Calculated properties

Formula, Symmetry, System, Theory, Remark, Result, measured
SnTe3, "P4/nmm, #129", -, r²SCAN, -, density of states within about 0.2 eV of the Fermi level 0.433 states/eV per atom; shear modulus (Hill average) 12.16 GPa; Young's modulus (Hill average) 33.45 GPa; elastic constant C11 74.68 GPa; elastic constant C12 51.76 GPa; elastic constant C13 33.57 GPa, -
SrMgAg4Sn2, R-3m, -, WC, -, density of states within about 0.2 eV of the Fermi level 0.286 states/eV per atom, -
Ir4HgTl3, "P4/mmm, #123", -, r²SCAN, doubtful, density of states within about 0.2 eV of the Fermi level 0.467 states/eV per atom, -
Ge4SSeTe2, "Fmm2, #42", -, DFT-LDA, -, density of states within about 0.2 eV of the Fermi level 0.017 states/eV per atom, -
Ru, -, -0.8% equibiaxial strain in (0001), sX-LDA, -, density of states within about 0.2 eV of the Fermi level 0.642 states/eV per atom; mean Fermi velocity 9.167 10⁵ m/s, -
FeNi2Au, "R-3m, #166", +1.5% equibiaxial strain in (0001), DFT-LDA, -, density of states within about 0.2 eV of the Fermi level 1.004 states/eV per atom; mean Fermi velocity 3.203 10⁵ m/s; spin polarisation near the Fermi level -67.14 %; largest spin moment on one atom 2.825 μB, -
Ti4NiAg, "P4/mmm, #123", +2% equibiaxial strain in (110), r2SCAN+rVV10, -, "density of states within about 0.2 eV of the Fermi level 0.696 states/eV per atom; energy relative to the unstrained cell 5.998 meV/atom; mean in-plane stress, positive in tension 3.005 GPa", -
Co3Pt2Cu, "C2/m, #12", -, GGA-PBEsol, -, density of states within about 0.2 eV of the Fermi level 0.840 states/eV per atom; spin polarisation near the Fermi level -59.77 %; largest spin moment on one atom 1.799 μB, -
Sr2Pd3CuBi4, "P-4m2, #115", -, optB86b-vdW, -, density of states within about 0.2 eV of the Fermi level 0.451 states/eV per atom, -
AlB2, "P6/mmm, #191", "ε_[1-100] = -2%, uniaxial", GGA-PBEsol, -, "density of states within about 0.2 eV of the Fermi level 0.124 states/eV per atom; energy relative to the unstrained cell 6.160 meV/atom; uniaxial stress, positive in tension -11.57 GPa", -
L21 FeCo2Ga, -, +1.6% equibiaxial strain in (001), r2SCAN+SOC, -, "density of states within about 0.2 eV of the Fermi level 0.431 states/eV per atom; largest spin moment on one atom 2.927 μB; largest orbital moment on one atom, in size 0.041 μB", -
RhPt3, Pm-3m, -, r²SCAN, -, density of states within about 0.2 eV of the Fermi level 1.706 states/eV per atom; mean Fermi velocity 3.584 10⁵ m/s, -
Cr2Rh3, "I4/mmm, #139", [110]–[001] shear strain: +6.75%, OFR2, -, density of states within about 0.2 eV of the Fermi level 0.997 states/eV per atom, -
Ag2ZnSi2, "C2/m, #12", -, HISS, -, density of states within about 0.2 eV of the Fermi level 0.245 states/eV per atom, -
Hg2SnS2Te, "I4/mmm, #139", -, LAK, -, density of states within about 0.2 eV of the Fermi level 0.238 states/eV per atom, -
NiAs-type NbS, -, -, AM05, -, density of states within about 0.2 eV of the Fermi level 0.653 states/eV per atom; mean Fermi velocity 5.438 10⁵ m/s; shear modulus (Hill average) 111.9 GPa; Young's modulus (Hill average) 284.0 GPa; elastic constant C11 284.7 GPa; elastic constant C12 151.0 GPa, -
Zr4MoN5, R-3m, -, LAK, -, density of states within about 0.2 eV of the Fermi level 0.455 states/eV per atom, -
PuGa, I4/mmm, -, DFT-LDA, doubtful: it relaxed to a cell whose proportions differ from the given one's by over 8%, density of states within about 0.2 eV of the Fermi level 1.902 states/eV per atom; spin polarisation near the Fermi level 57.85 %; largest spin moment on one atom 4.575 μB, -
Zr3MoCN3, P4/mmm, -, GGA-PBEsol, -, density of states within about 0.2 eV of the Fermi level 0.486 states/eV per atom; shear modulus (Hill average) 157.5 GPa; Young's modulus (Hill average) 397.9 GPa; elastic constant C11 539.3 GPa; elastic constant C12 137.3 GPa; elastic constant C13 130.8 GPa, -
MoCo2Pt, "P4/mmm, #123", -, r²SCAN, -, density of states within about 0.2 eV of the Fermi level 0.884 states/eV per atom; mean Fermi velocity 3.223 10⁵ m/s; spin polarisation near the Fermi level 48.10 %; shear modulus (Hill average) 112.7 GPa; Young's modulus (Hill average) 290.6 GPa; elastic constant C11 383.7 GPa, -
Zn4CdS4Te, I4/m, -, DFT-LDA, -, density of states within about 0.2 eV of the Fermi level 0.218 states/eV per atom, -
V2Mn3CoPb2, "R3m, #160", -, optB88-vdW, "doubtful: the average over energy may be far from the value at the Fermi level itself, and can even change the other way", density of states within about 0.2 eV of the Fermi level 0.732 states/eV per atom, -
La2Pd3CuAl4, "P-4m2, #115", -, rMS-RPBEl, doubtful, density of states within about 0.2 eV of the Fermi level 0.693 states/eV per atom, -
CoFe, "C2/m, #12", -, GGA-PBEsol, -, density of states within about 0.2 eV of the Fermi level 1.762 states/eV per atom; mean Fermi velocity 2.273 10⁵ m/s; spin polarisation near the Fermi level 21.99 %; largest spin moment on one atom 0.463 μB, CoFe (Pm-3m): ordered moment 2.9 μB (for Fe)